Calculated properties

At the r2SCAN+rVV10 level, MgSn₂Sb₂ (No. 166) shows a ρ of 5.97 g/cm³, an energy relative to competing phases of 28 meV atom⁻¹, a cohesive energy (E_coh) of 3.01 eV atom⁻¹ and a DOS at the Fermi level of 0.19 per eV per atom.